Q: What does PBE+D3(BJ) give for Mo2SSe3 [P-3m1]?
A: The hole effective mass mh* harmonically averaged over directions is 0.927 mₑ.

Q: What does SevenNet-l3i5 (machine-learned potential) give for NaReO4 (sodium perrhenate) [I4_1/a] (at the lattice parameters of AgReO4)?
A: The Hill shear modulus is 7.83 GPa, the VRH Young's modulus is 20.90 GPa, the single-crystal elastic constant C11 is 37.48 GPa, the single-crystal elastic constant C12 is 3.75 GPa, the single-crystal elastic constant C13 is 17.56 GPa and the single-crystal elastic constant C33 is 43.26 GPa.

Q: What does PBEsol give for BiOF (bismuth oxyfluoride) [R-3m] (-2.4% isotropic strain within the (0001) plane)?
A: The out-of-plane strain ε⊥ for the (0001) orientation is 2.755 %.

Task: estimate the optB86b-vdW result for Sr2LaTaAs4 [C2/m].
Answer: mean atomic volume 26 Å^3/atom

Task: estimate the PET-OMat-S+D3(BJ) (machine-learned potential) result for In3Ga2AlP6 [P3m1].
Answer: lowest optical phonon frequency at Γ (imaginary shown as negative) 36.11 cm^-1

Q: What does PET-OMat-S (machine-learned potential) give for MgZnO2 [Pmn2_1]?
A: The mean atomic volume is 12 Å^3/atom.

Task: estimate the PBEsol result for cubic BaTiO3 [Pm-3m].
Answer: ΔEf -3.2 eV/atom
Experiment gives BaTiO3 (P4mm) a formation enthalpy of -1659.8 kJ/mol (298 K).

Q: What does PBE give for RhCuAl4 [I422] (uniaxially strained by +2% along [110])?
A: The density of states within about 0.2 eV of the Fermi energy is 0.407 states/eV per atom, the total energy per atom referenced to zero strain is 2.405 meV per atom and the longitudinal stress in uniaxial tension (+) or compression (−) is 2.520 GPa.

Q: What does PBEsol give for Zn2PbSn [Pm] (biaxially strained by +2% in the (001) plane, cell otherwise fixed)?
A: The density of states within about 0.2 eV of the Fermi energy is 0.422 states/eV per atom and the mean Fermi speed is 10.61 10⁵ m/s.

Q: What does r²SCAN give for CdCePd [P-62m] (remark: doubtful)?
A: The net spin moment is 0.3 μ_B/atom.

Q: What does MACE-MPA-0 (machine-learned potential) give for Ge3Si [P3m1] (+2.4% isotropic strain within the (0001) plane)?
A: The lowest optical phonon frequency at Γ (imaginary shown as negative) is 62.16 cm^-1.

Q: What does PET-MAD-S 1.6 (machine-learned potential) give for In4GaYN6 [Cm]?
A: The mean atomic volume is 15 Å^3/atom.

Task: estimate the WC result for TiNbO4 [I-4m2].
Answer: density of states within about 0.2 eV of the Fermi energy 0.636 states/eV per atom, spin polarization near EF 44.55 % and maximum local spin moment 0.338 μB

Task: estimate the rigid-ion Morse (force field) result for SiGeO4 [Cmmm] (-1.5% isotropic strain within the (001) plane).
Answer: total energy per atom referenced to zero strain 6.287 meV per atom and mean in-plane stress (negative in compression) -7.818 GPa

Q: What does PBE give for rock-salt zinc oxide [Fm-3m] (relaxed from C2/c)?
A: The ΔEf is -1.3 eV/atom.
Experiment gives ZnO (P63mc) a formation enthalpy of -348.28 kJ/mol (298.15 K).

Q: What does PET-OMat-S (machine-learned potential) give for Pd2In3 [P-3m1]?
A: The mean atomic volume is 21 Å^3/atom.

Task: estimate the LDA result for defect chalcopyrite cadmium gallium telluride [I-4].
Answer: lowest optical phonon frequency at Γ (imaginary shown as negative) 51.47 cm^-1

Q: What does PBEsol give for Ba4Nb2O9 [P63/m] (+2.4% biaxial strain in the (0001) plane, other dimensions held)?
A: The average nearest-neighbour interatomic distance is 2.166 Å, the minimum first-shell distance around O is 1.897 Å and the d_max from O to its first coordination shell is 2.173 Å.

Q: What does r²SCAN give for ScTiCo4 [F-43m] (at the lattice parameters of ScZrCo4) (remark: doubtful)?
A: The density of states within about 0.2 eV of the Fermi energy is 0.818 states/eV per atom, the spin polarization near EF is -25.61 % and the maximum local spin moment is 1.431 μB.

Q: What does PBE give for Tb2Ni3Zn4Ga5 [Cmcm]?
A: The ΔEf is -0.5 eV/atom.

Q: What does PBE give for CaPbF4 [R-3m]?
A: The Debye temperature from elastic constants is 283.3 K.

Q: What does PBE+D3(BJ) give for 2H-tantalum disulfide [P6_3/mmc] (under 6 GPa)?
A: The density of states within about 0.2 eV of the Fermi energy is 0.747 states/eV per atom.

Q: What does SevenNet-l3i5 (machine-learned potential) give for PbSn4Te5 [I4/mmm]?
A: The ΔEf is -0.3 eV/atom.

Q: What does PBE+D3(BJ) give for In4GaBi5 [R3m] (+1.5% biaxial strain in the (0001) plane)?
A: The total energy per atom referenced to zero strain is 3.406 meV per atom and the mean in-plane stress (negative in compression) is 0.907 GPa.